Calculated properties

Q: What does RPBE give for V/Ta(110) (single adatom) (remark: the same calculation in r2SCAN+rVV10 missed its lab check on metal adatoms)?
A: The atomic adsorption energy with respect to the isolated atom (negative means binding) is -4.175 eV.

Task: estimate the RPBE result for a single Y adatom on Cu(111) (remark: the same calculation in r2SCAN+rVV10 missed its lab check on metal adatoms).
Answer: atomic adsorption energy with respect to the isolated atom (negative means binding) -3.423 eV